Computed values

| compound | symmetry | system | functional | strain normal to the (11-20) plane [%] |
|---|---|---|---|---|
| delta-AuSn | No. 194 | (11-20)-plane biaxial strain: +1.6% | PBEsol | -2.124 |
| YGaN2 | No. 156 | (11-20)-plane biaxial strain: -0.75% | PBEsol | 0.825 |
| GaAlBAs3 | No. 156 | (11-20)-plane biaxial strain: +1% | PBEsol | -0.557 |
| ordered AlP0.5As0.5 | No. 156 | (11-20)-plane biaxial strain: -1.2% | PBEsol | 0.886 |
| AlBP2 | No. 160 | (11-20)-plane biaxial strain: -0.5% | PBEsol | 0.261 |
| T2-MgAl2C2 | - | (11-20)-plane biaxial strain: +1.6% | PBEsol | -0.630 |
| AlB2-type zirconium diboride | - | (11-20)-plane biaxial strain: -2.4% | PBEsol | 0.820 |